Computed values

With r2SCAN+rVV10, we obtain for monoclinic Bi$_2$YNa$_3$Te$_6$ (C2/m, No. 12) an Y–Te nearest-neighbor distance of 3.10 Å, a Bi–Te nearest-neighbor distance of 3.13 Å and a Na–Te nearest-neighbor distance of 3.20 Å. With r²SCAN, we obtain for Ca4Au3As (I4/mmm) a reflectance (λ = 450 nm) of 57 %, a reflectance (λ = 550 nm) of 62 %, a reflectance (λ = 633 nm) of 60 % and a reflectance (λ = 650 nm) of 59 %. With r2SCAN+rVV10, we obtain for tetragonal AuBaTe$_2$ (I$\bar{4}$2d, No. 122) an imaginary part of the interband dielectric function at 3 eV of 6.6 and an imaginary part of the interband dielectric function at 5 eV of 7.7. With r²SCAN, we obtain for monoclinic Rh$_2$PdSe$_4$ (C2/m, No. 12) an imaginary part of the interband dielectric function at 0.5 eV of 32, an imaginary part of the interband dielectric function at 0.75 eV of 31, an imaginary part of the interband dielectric function at 1 eV of 28, an imaginary part of the interband dielectric function at 1.25 eV of 26, an imaginary part of the interband dielectric function at 1.5 eV of 21 and an imaginary part of the interband dielectric function at 2 eV of 19. Calculations on orthorhombic CuSrCsF$_6$ (Imma, No. 74) with r2SCAN shifted to the HSE06 gap yield a long-wavelength refractive index of 1.57, an ε$_∞$ of 2.48, a real refractive index (589 nm) of 1.61, a birefringence in the long-wavelength limit of 0.045, a birefringence at 589 nm of 0.063 and a reciprocal dispersive power of 20. Calculations on orthorhombic MoV$_2$Nb (Pmma, No. 51) with r²SCAN yield an imaginary part of the interband dielectric function at 3 eV of 22 and an imaginary part of the interband dielectric function at 5 eV of 12. With r2SCAN+rVV10, we obtain for monoclinic GdS$_2$H$_2$Br (P2$_1$/m, No. 11) a formation enthalpy of -1.23 eV/atom. With r2SCAN+rVV10, we obtain for monoclinic HgPbBaO$_2$I$_2$ (Cm, No. 8) a Hg–O nearest-neighbor distance of 2.03 Å, a Pb–O nearest-neighbor distance of 2.31 Å, a Ba–O nearest-neighbor distance of 2.62 Å and a Hg–I nearest-neighbor distance of 3.39 Å.